At the PBEsol ΔSCF on HSE06 geometries level, a Si atom (bonded to 3 O at 1.61 to 1.66 Å and 1 Si at 2.41 Å; 1.3 Å from the defect's centre; 3.6 Å into the amorphous SiO2 from the interface at the Si face (0001) of 4H-SiC) at an O vacancy (charge +2; 2.7 Å into the amorphous SiO2 from the interface at the Si face (0001) of 4H-SiC) in a stack of SiO2 on the polar faces of 4H-SiC (remark: atoms' shifts narrowly missed their lab check; one small model of the interface; the frozen core made Si's shifts 12% too large in test molecules) shows a Si 2p ΔBE, final-state part (with defect minus without, same atom) of -0.48 eV.